Computed values

ClLaTe (P4/nmm) was studied in an optimally tuned hybrid (PBE-based, with a spin-orbit correction), where its calculated energy difference ΔEg between the smallest direct and fundamental band gaps using the optimally tuned (OT) hybrid equals 0.00 eV.

Be₃F₉KZn (P-6c2) was studied in an optimally tuned hybrid (PBE-based, with a spin-orbit correction), where its calculated energy difference ΔEg between the smallest direct and fundamental band gaps using the optimally tuned (OT) hybrid equals 0.03 eV.

CdO₂Sr (R-3m) was studied in an optimally tuned hybrid (PBE-based, with a spin-orbit correction), where its calculated energy difference ΔEg between the smallest direct and fundamental band gaps using the optimally tuned (OT) hybrid equals 0.47 eV.

BLiO₄Si (I-4) was studied in an optimally tuned hybrid (PBE-based), where its calculated energy difference ΔEg between the smallest direct and fundamental band gaps using the optimally tuned (OT) hybrid equals 0.52 eV, its optimally tuned αSR equals 37.2 % and its spatial spread of the Wannier orbital on which the hybrid functional is tuned equals 1.58 Å².

Within an optimally tuned hybrid (PBE-based, with a spin-orbit correction), chalcopyrite ZnSnP2 (I-42d) is found to have a calculated energy difference ΔEg between the smallest direct and fundamental band gaps using the optimally tuned (OT) hybrid of 0.00 eV.

CuRb₂S₄Ta (C2) was studied in an optimally tuned hybrid (PBE-based, with a spin-orbit correction), where its calculated energy difference ΔEg between the smallest direct and fundamental band gaps using the optimally tuned (OT) hybrid equals 0.21 eV.

Within an optimally tuned hybrid (PBE-based), cristobalite-like BO₄P is found to have a calculated energy difference ΔEg between the smallest direct and fundamental band gaps using the optimally tuned (OT) hybrid of 0.26 eV, an optimally tuned αSR of 37.7 % and a spatial spread of the Wannier orbital on which the hybrid functional is tuned of 1.31 Å².

Within an optimally tuned hybrid (PBE-based, from PBEsol's permittivity), S₆ScTb₃ (R3) (permittivity: PBEsol) (remark: 4f levels left out) is found to have a calculated energy difference ΔEg between the smallest direct and fundamental band gaps using the optimally tuned (OT) hybrid of 0.30 eV, an optimally tuned αSR of 33.0 % and a spatial spread of the Wannier orbital on which the hybrid functional is tuned of 2.16 Å².

Within an optimally tuned hybrid (PBE-based, with a spin-orbit correction), cubic GeO₃Sr is found to have a calculated energy difference ΔEg between the smallest direct and fundamental band gaps using the optimally tuned (OT) hybrid of 0.69 eV.

Within an optimally tuned hybrid (PBE-based, with a spin-orbit correction), cubic perovskite CsH₃Mg is found to have a calculated energy difference ΔEg between the smallest direct and fundamental band gaps using the optimally tuned (OT) hybrid of 2.22 eV.

Within an optimally tuned hybrid (PBE-based), BeNa₂O₂ (Ibam) is found to have a calculated energy difference ΔEg between the smallest direct and fundamental band gaps using the optimally tuned (OT) hybrid of 0.24 eV, an optimally tuned αSR of 34.4 % and a spatial spread of the Wannier orbital on which the hybrid functional is tuned of 0.93 Å².

Within an optimally tuned hybrid (PBE-based, with a spin-orbit correction), Bi₂MgO₆Ti (R3) is found to have a calculated energy difference ΔEg between the smallest direct and fundamental band gaps using the optimally tuned (OT) hybrid of 0.08 eV.

Cl₂O₂Sr₂Zn (I4/mmm) was studied in an optimally tuned hybrid (PBE-based, with a spin-orbit correction), where its calculated energy difference ΔEg between the smallest direct and fundamental band gaps using the optimally tuned (OT) hybrid equals 1.76 eV.

Ca₂H₇La (P3m1) was studied in an optimally tuned hybrid (PBE-based, with a spin-orbit correction), where its calculated energy difference ΔEg between the smallest direct and fundamental band gaps using the optimally tuned (OT) hybrid equals 1.20 eV.

BaGa₂GeSe₆ (P1) was studied in an optimally tuned hybrid (PBE-based, with a spin-orbit correction), where its calculated energy difference ΔEg between the smallest direct and fundamental band gaps using the optimally tuned (OT) hybrid equals 0.18 eV.

ordered ReSe₁.₅S₀.₅ (P-1) was studied in an optimally tuned hybrid (PBE-based, with a spin-orbit correction), where its calculated energy difference ΔEg between the smallest direct and fundamental band gaps using the optimally tuned (OT) hybrid equals 0.02 eV.